Computed values

When YCuSi [P4/nmm] is calculated with PET-OMat-S (machine-learned potential), the bulk modulus B_0 is 89 GPa.
We ran PBEsol on ordered Ga0.5Al1.5NP [Pm] and found that its longitudinal sound velocity v_l (polycrystalline) is 7.989 km s⁻¹, its transverse acoustic velocity v_T in polycrystalline form is 4.415 km s⁻¹ and its θ_D from elastic constants is 595.6 K.